First-principles data

Crystal & Case & Functional & Remark & Result \\
\hline
glassy InGaZnO$_4$ & O atom (of a hydroxyl; neighbours Zn at 1.95 Å (which has 4 O), In at 2.11 Å (6 O), In at 2.41 Å (6 O); H at 0.979 Å; 0.98 Å from the defect) at interstitial H (charge +1; as a hydroxyl; nearest metals Zn at 2.3 Å, Zn at 2.5 Å, In at 2.5 Å, In at 2.6 Å and In at 2.8 Å), 1 eV smearing, energy calibration from the experimental ZnO peak position & r2SCAN with a full core hole & not checked against measurements; a learned potential made the glass & maximum cross-section σ$_{max}$ of the 1st of 3 O K-edge absorption peaks 1.24 Mb; X-ray absorption cross-section σ at the 2nd of 3 O K-edge peaks 0.89 Mb; O K-edge absorption cross section at the 3rd of 3 peaks 0.58 Mb \\
amorphous oxide with a metal composition of In:Ga:Zn = 5:1:6 & O atom (neighbours Zn at 2.00 Å (which has 3 O), In at 2.09 Å (5 O), Zn at 2.17 Å (5 O), Zn at 2.19 Å (4 O); 2.9 Å from the defect) at an O vacancy (charge 0; the missing O was bonded to 2 In and 2 Zn; nearest metals In at 1.6 Å, Zn at 1.8 Å, Zn at 2.1 Å, In at 2.3 Å and Ga at 3.7 Å), 1 eV smearing, energy calibration from the experimental ZnO peak position & r2SCAN with half a core hole & not checked against measurements; a learned potential made the glass & maximum cross-section σ$_{max}$ of the 1st of 4 O K-edge absorption peaks 0.77 Mb; X-ray absorption cross-section σ at the 2nd of 4 O K-edge peaks 1.13 Mb; O K-edge absorption cross section at the 3rd of 4 peaks 0.78 Mb; absolute height of the 4th of 4 oxygen K-edge XAS peaks 0.48 Mb \\
amorphous oxide with a metal composition of In:Ga:Zn = 2:1:2 & O atom (neighbours Ga at 1.91 Å (which has 5 O), Zn at 1.94 Å (4 O), In at 2.07 Å (6 O)), sample 1, generated by quenching, no defect introduced, smeared by 1 eV, energy axis anchored to the peak position measured for ZnO & r2SCAN with half a core hole & not checked against measurements; a learned potential made the glass & maximum cross-section σ$_{max}$ of the 1st of 3 O K-edge absorption peaks 1.09 Mb; X-ray absorption cross-section σ at the 2nd of 3 O K-edge peaks 0.79 Mb; O K-edge absorption cross section at the 3rd of 3 peaks 0.66 Mb \\
amorphous oxide with a metal composition of In:Ga:Zn = 4:2:3 & O atom (neighbours Ga at 1.84 Å (which has 4 O), Zn at 1.87 Å (4 O), In at 2.09 Å (6 O)), sample 2, generated by quenching, no defect introduced, smeared by 1 eV, energy axis anchored to the peak position measured for ZnO & LAK with a full core hole on r2SCAN geometries & not checked against measurements; a learned potential made the glass & maximum cross-section σ$_{max}$ of the 1st of 3 O K-edge absorption peaks 0.93 Mb; X-ray absorption cross-section σ at the 2nd of 3 O K-edge peaks 0.93 Mb; O K-edge absorption cross section at the 3rd of 3 peaks 0.77 Mb \\
amorphous oxide with a metal composition of In:Ga:Zn = 3:1:2 & O atom (neighbours Zn at 1.86 Å (which has 3 O), In at 2.17 Å (5 O), In at 2.21 Å (5 O), Zn at 2.35 Å (5 O)), sample 3, generated by quenching, no defect introduced, smeared by 1 eV, energy axis anchored to the peak position measured for ZnO & r2SCAN with half a core hole & not checked against measurements; a learned potential made the glass & maximum cross-section σ$_{max}$ of the 1st of 2 O K-edge absorption peaks 1.16 Mb; X-ray absorption cross-section σ at the 2nd of 2 O K-edge peaks 0.90 Mb \\
amorphous oxide with a metal composition of In:Ga:Zn = 1:3:6 & O atom (neighbours Ga at 1.87 Å (which has 4 O), Zn at 1.92 Å (3 O), Zn at 1.95 Å (4 O), Zn at 2.14 Å (4 O)), sample 2, generated by quenching, no defect introduced, smeared by 1 eV, energy axis anchored to the peak position measured for ZnO & r2SCAN with half a core hole & not checked against measurements; a learned potential made the glass & maximum cross-section σ$_{max}$ of the 1st of 3 O K-edge absorption peaks 1.21 Mb; X-ray absorption cross-section σ at the 2nd of 3 O K-edge peaks 0.83 Mb; O K-edge absorption cross section at the 3rd of 3 peaks 0.59 Mb \\
amorphous In-Ga oxide (In:Ga = 3:1) & O atom (neighbours Ga at 1.94 Å (which has 6 O), In at 2.06 Å (6 O), In at 2.12 Å (6 O)), defect-free, quenched sample 4, 1 eV broadening, energy scale calibrated to ZnO's measured peak & r2SCAN with half a core hole & not checked against measurements; a learned potential made the glass & maximum cross-section σ$_{max}$ of the 1st of 5 O K-edge absorption peaks 0.79 Mb; X-ray absorption cross-section σ at the 2nd of 5 O K-edge peaks 0.84 Mb; O K-edge absorption cross section at the 3rd of 5 peaks 0.88 Mb; absolute height of the 4th of 5 oxygen K-edge XAS peaks 0.91 Mb; absolute height of the 5th of 5 oxygen K-edge XAS peaks 0.59 Mb \\
amorphous In-Zn oxide (In:Zn = 1:1) & O atom (neighbours Zn at 1.98 Å (which has 4 O), In at 2.05 Å (5 O), In at 2.16 Å (6 O)), defect-free, quenched sample 2, 1 eV broadening, energy scale calibrated to ZnO's measured peak & r2SCAN with half a core hole & not checked against measurements; a learned potential made the glass & maximum cross-section σ$_{max}$ of the 1st of 3 O K-edge absorption peaks 0.97 Mb; X-ray absorption cross-section σ at the 2nd of 3 O K-edge peaks 1.16 Mb; O K-edge absorption cross section at the 3rd of 3 peaks 0.40 Mb \\